{"compound": "LiNiOS", "space_group": "R3m", "method": "GGA-PBE", "density of states within about 0.2 eV of the Fermi level [states/eV per atom]": 0.640, "mean Fermi velocity [10⁵ m/s]": 2.568}
{"compound": "BiSbS3", "space_group": "C2/m", "system": "sheet, 1 layer", "method": "PET-OMAD-S (machine-learned potential)", "remark": "doubtful: it includes the strain energy of another functional's geometry", "formation energy [eV per atom]": -0.26}
{"compound": "AlGa3As4", "space_group": "Pm-3m", "system": "neutral As-on-Al antisite, 32-atom cell", "method": "GGA-PBE", "mean outward shift of the defect site's first shell of neighbours [Å]": 0.029, "largest shift of a host atom [Å]": 0.029}
{"compound": "tetragonal MoTaN", "space_group": "P4/nmm", "system": "F-on-N substitution (FN), 1 in 8", "method": "GGA-PBE", "density of states within about 0.4 eV of the Fermi level [states/eV per atom]": 0.341}
{"compound": "zinc-blende TaC(110)", "system": "11.9 Å film", "method": "GGA-PBEsol", "mean distance to the nearest neighbour [Å]": 2.045, "distance between the film's outermost nuclei [Å]": 10.29, "shortest distance between two atoms [Å]": 2.008}
{"compound": "In6Te5S", "system": "sheet", "method": "GGA-PBEsol", "mean distance to the nearest neighbour [Å]": 2.715, "height between the outermost atoms [Å]": 5.644, "lattice constant a [Å]": 7.261, "mean distance from Te to its 3 nearest neighbours [Å]": 2.825, "mean distance from S to its 3 nearest neighbours [Å]": 2.543}
{"compound": "InY2AlN4", "space_group": "P3m1", "method": "GGA-PBEsol", "volume [Å³ per atom]": 15.4}
{"compound": "cubic CoTi(110)", "space_group": "Pm-3m", "system": "6.2 Å film", "method": "DFT-LDA", "remark": "doubtful", "net magnetic moment [μB per atom]": 0.00}